First-principles data

crystal  symmetry  system  method  remark  result
Ni6In2C  Fm-3m  (111) surface, 13.0 Å film  r2SCAN  -  average DOS within approximately ±0.2 eV of the Fermi level 0.570 states/eV per atom
AgCu  P4/mmm  (110) surface, 8.2 Å film  mBEEF  doubtful  average DOS within approximately ±0.2 eV of the Fermi level 0.321 states/eV per atom
(100)-oriented La2Al2Ge surface  Cmcm  8.2-Å-thick slab  r2SCAN  doubtful: the cells may differ in a second way, such as a distortion that only some of them made, so their differences needn't come from the stated change  average DOS within approximately ±0.2 eV of the Fermi level 0.493 states/eV per atom
(10-11)-oriented Ba2N surface  R-3m  10.1-Å-thick slab  SOGGA  -  average DOS within approximately ±0.2 eV of the Fermi level 0.556 states/eV per atom
CaAg2ZnF8  C2/m  (010) surface, 3.4 Å film  r2SCAN  -  average DOS within approximately ±0.2 eV of the Fermi level 0.667 states/eV per atom
(10-10)-oriented Sc3RhAl3Si2 surface  P-62m  17.1-Å-thick slab  HSE06  -  average DOS within approximately ±0.2 eV of the Fermi level 0.266 states/eV per atom
Ta2AuAl  P4/mmm  (110) surface, 4.0 Å film  BEEF-vdW  -  average DOS within approximately ±0.2 eV of the Fermi level 0.793 states/eV per atom
WCo  R-3m  -  optB88-vdW  -  average DOS within approximately ±0.2 eV of the Fermi level 1.155 states/eV per atom; average vF 4.103 10⁵ m/s; spin polarisation of the electronic states near the Fermi level -8.57 %; maximum spin magnetic moment on a single atom 0.549 μ_B